Calculated properties

Compound & Symmetry & Case & Theory & Remark & Result \\
\hline
amorphous InGaZnO4 cooled from the melt at 3 K/ps & - & O vacancy (charge +1) & LAK on r²SCAN geometries & not checked against measurements; a learned potential made the glass; such forms are almost never the stable ones; some sites may ionize in a larger cell & total In, Ga and H hyperfine broadening of the ESR signal (1σ), average of 30 sites 180.5 mT; smallest overall electron spin resonance rms line width due to In, Ga and H hyperfine structure among 30 sites 40.0 mT; maximum standard deviation of the full EPR spectrum due to In, Ga and H hyperfine coupling among 30 sites 681.7 mT; 1σ dispersion across 30 sites of the root-mean-square width of the complete electron paramagnetic resonance spectrum from In, Ga and H hyperfine couplings 162.3 mT \\
CuAu-ordered GaAlAs2 & P-4m2 & Bi on Al's site, an ordered alloy & DFT-r2SCAN & - & QTAIM charge of the Bi atom with the defect in the +2 charge state 0.61 e; QTAIM charge of the Bi atom with the defect in the +1 charge state 0.66 e; QTAIM charge of the Bi atom with the defect in the 0 charge state 0.70 e \\
Ni2VAl & Fm-3m, #225 & structure optimized with r2SCAN & r²SCAN + Boltzmann transport with a constant mean free path & this method missed its lab check; the lattice has imaginary phonons at 295 K in one or more functionals & ordinary Hall coefficient R0 in the weak-field limit at 295 K (negative for electron-like carriers) 2.29 ×10⁻¹⁰ m³/C \\
amorphous Ga-Zn mixed oxide with a molar Ga-to-Zn ratio of 5:1 & - & Ga atom (neighbours O at 1.79, 1.83, 1.91 and 1.91 Å; nearest metal Ga at 2.99 Å; 2.95 Å from the defect) at interstitial H (charge 0; as H on metal; nearest metals Zn at 1.9 Å, Ga at 2.2 Å, Ga at 2.8 Å, Ga at 2.9 Å and Ga at 3.0 Å) & LAK on r²SCAN geometries & a learned potential made the glass; this form is never the stable one in HSE06 & atomic s spin population ρs in the PAW sphere -0.001 electrons; p contribution to the atom's net spin in its projector augmented-wave (PAW) sphere -0.002 electrons; d-projected spin population within the atomic PAW sphere 0.000 electrons \\